First-principles data

Task: estimate the r²SCAN result for SrPd2GeSb [P4/nmm].
Answer: Im ε_inter at ħω = 0.5 eV 52, Im ε_inter at ħω = 0.75 eV 38, Im ε_inter at ħω = 1 eV 31, Im ε_inter at ħω = 1.25 eV 20, Im ε_inter at ħω = 1.5 eV 15 and Im ε_inter at ħω = 2 eV 8.5